Calculated properties

gas-phase dissociative electron attachment e⁻ + Cu(nacnac)(PF3) → Cu(PF3)⁻ + nacnac, nacnac: N,N'-dimethyl-2,4-pentanediiminato by r²SCAN-D4//ωB97X-D3(BJ) (remark: not checked against measurements) → 0 K thermochemical threshold energy 3.23 eV
Cl⁻ production by DEA to gas-phase NbF4Cl with NbF4 as the neutral fragment by CCSD(T)//ωB97X-D3(BJ) (remark: not checked against measurements) → 0 K thermochemical threshold energy 0.09 eV
gas-phase dissociative electron attachment e⁻ + Mo(C2Me2)(CO)5 → Mo(C2Me2)(CO)4⁻ + CO, C2Me2: 2-butyne by B2GP-PLYP-D3(BJ)//ωB97X-D3(BJ) (remark: not checked against measurements) → 0 K thermochemical threshold energy 0.26 eV
gas-phase DEA channel MoCl5(py) + e⁻ → MoCl5⁻ + py, py: pyridine by B2GP-PLYP-D3(BJ)//ωB97X-D3(BJ) (remark: not checked against measurements) → 0 K thermochemical threshold energy -2.74 eV
gas-phase dissociative ionization e⁻ + ScCp2(SH) → ScCp(SH)⁺ + Cp + 2 e⁻ by PBE0-D3(BJ)//ωB97X-D3(BJ) (remark: not checked against measurements) → 0 K thermochemical threshold energy 10.17 eV